DFT results

With mBEEF, we obtain for As substituting for O in CdO (Fm-3m) (6.25% As) a N(E) within ~0.4 eV of E$_{F}$ of 0.231 states/eV per atom.

With rev-vdW-DF2, we obtain for monoclinic Y$_{3}$LaCa$_{4}$Te$_{7}$S (C2/m) (middle pair) a N(E) within ~0.4 eV of E$_{F}$ of 0.433 states/eV per atom.

Calculations on a Fe$_{Cu}$ center in trigonal Cu$_{2}$Pt$_{7}$ (P-31m) (1 in 6) with DFT-r2SCAN yield a N(E) within ~0.4 eV of E$_{F}$ of 0.919 states/eV per atom, a spin polarization near E$_{F}$ of -4.19 %, a total spin moment per cell of 5.275 μB and a largest on-site spin moment of 3.628 μB.

With DFT-PBEsol, we obtain for a N$_{O}$ center (next to 1 Co) in orthorhombic CoTiSr$_{4}$O$_{8}$ (Cmmm) (1 in 16) a N(E) within ~0.4 eV of E$_{F}$ of 0.228 states/eV per atom, a spin polarization near E$_{F}$ of -60.70 %, a total spin moment per cell of 3 μB and a largest on-site spin moment of 0.874 μB.

Calculations on orthorhombic Ga$_{4}$AuPt$_{3}$Sr$_{2}$ (C222) with BEEF-vdW yield a N(E) within ~0.4 eV of E$_{F}$ of 0.480 states/eV per atom.

Calculations on cubic Ru$_{6}$Nb$_{2}$B (Fm-3m) with DFT-r2SCAN yield a N(E) within ~0.4 eV of E$_{F}$ of 0.653 states/eV per atom.

With optB86b-vdW, we obtain for a Va$_{Bi}$ (q = 0) center in rhombohedral Bi$_{2}$AuSb (R-3m) (28-atom cell) a N(E) within ~0.4 eV of E$_{F}$ of 0.497 states/eV per atom.

With DFT (LDA), we obtain for cubic SnTi$_{3}$ (Pm-3m) a N(E) within ~0.4 eV of E$_{F}$ of 1.452 states/eV per atom.

Calculations on tetragonal Sn$_{2}$Ni$_{4}$Ca (I4/mcm) with r²SCAN+SOC yield a N(E) within ~0.4 eV of E$_{F}$ of 0.645 states/eV per atom.

Calculations on Ga substituting for Ni in NiAl3 (Pnma) (1 in 8) with DFT-PBEsol yield a N(E) within ~0.4 eV of E$_{F}$ of 0.279 states/eV per atom.

With BEEF-vdW, we obtain for cubic Bi$_{4}$InBa (F-43m) (remark: doubtful) a N(E) within ~0.4 eV of E$_{F}$ of 0.572 states/eV per atom.

Calculations on a Va$_{Sn}$ (q = 0) center in tetragonal Sn$_{2}$AuPd$_{9}$ (P4/mmm) (24-atom cell) with mTASK yield a N(E) within ~0.4 eV of E$_{F}$ of 0.823 states/eV per atom.